Computed values

1. LiBr (I4/mmm), neutral H interstitial, under +2% of biaxial strain in the (001) plane, 32-atom cell: LDA total spin magnetic moment of the cell 1 μB, max. atomic spin moment ms 0.272 μB
2. ordered Hf0.5Zr0.5O2 (I41/a), neutral Zr vacancy (V_Zr), 24-atom cell: PBE (remark: doubtful) total spin magnetic moment of the cell 2.058 μB
3. delafossite cuprous aluminate (R-3m), Cd substituting for Al (Cd_Al), 1 in 7: PBEsol+D3(BJ) total spin magnetic moment of the cell 1 μB, max. atomic spin moment ms 0.119 μB
4. HfCoNiSi2 (I-4m2), Cu substituting for Si, 1 in 10: PBEsol (remark: doubtful) total spin magnetic moment of the cell 0.000 μB
5. wurtzite indium(III) nitride, C substituting for N (C_N), 12.5% C: LDA (remark: doubtful) total spin magnetic moment of the cell 0.175 μB, max. atomic spin moment ms 0.080 μB
6. ordered Mg0.25Zn0.75O (P3m1), Cu substituting for Mg (Cu_Mg), 1 in 4: r2SCAN total spin magnetic moment of the cell 1 μB, max. atomic spin moment ms 0.683 μB
7. ordered Sn1.5Si1.5N4 (P-6), S substituting for N (S_N) (next to 3 Si), 1 in 16: mBJ (remark: doubtful) total spin magnetic moment of the cell 0.193 μB, max. atomic spin moment ms 0.011 μB
8. alpha-CsCl (Pm-3m), neutral Cs interstitial, 32-atom cell: PBE+D3(BJ) total spin magnetic moment of the cell 1 μB, max. atomic spin moment ms 0.455 μB
9. ordered In0.5Ga0.5N (P3m1), neutral In vacancy (V_In) (site 1 of 2), under +2.4% of biaxial strain in the (0001) plane (on the ordered crystal's own axes), 32-atom cell: PBEsol (remark: doubtful: the moment doesn't fit the electron count, so bands are partly filled on this k-mesh) total spin magnetic moment of the cell 2.816 μB, max. atomic spin moment ms 0.456 μB
10. In2Ga2AlP5 (Cm), Ti substituting for In (Ti_In) (site 1 of 2), 1 in 6: PBE total spin magnetic moment of the cell 1 μB, max. atomic spin moment ms 0.735 μB
11. ordered Sc0.5Al0.5N (P3m1), neutral N vacancy (V_N) (next to 1 Al and 3 Sc), 36-atom cell: PBEsol (remark: doubtful) total spin magnetic moment of the cell 0.999 μB
12. ScSb3Se2Te4 (Cm), neutral Te-on-Sb antisite defect (Te_Sb) (site 2 of 3), 30-atom cell: vdW-DF2 (remark: doubtful) total spin magnetic moment of the cell 0.003 μB, max. atomic spin moment ms 0.000 μB
13. tungsten disulphide (P63/mmc), Fe substituting for W (Fe_W), 1 in 8: PBE+D3(BJ) total spin magnetic moment of the cell 2.004 μB, max. atomic spin moment ms 1.743 μB
14. ScAl3O6 (R3), Ti substituting for Sc (Ti_Sc), 1 in 4: PBEsol+U total spin magnetic moment of the cell 1 μB, max. atomic spin moment ms 0.890 μB
15. HfZrSi2O8 (I-4m2), Ga substituting for Si (site 2 of 2), 16.7% Ga: mBJ total spin magnetic moment of the cell 1 μB, max. atomic spin moment ms 0.187 μB
16. CdHgSSe (P3m1), Sb substituting for Se (Sb_Se), 1 in 9: PBE (remark: doubtful) total spin magnetic moment of the cell 0.439 μB, max. atomic spin moment ms 0.135 μB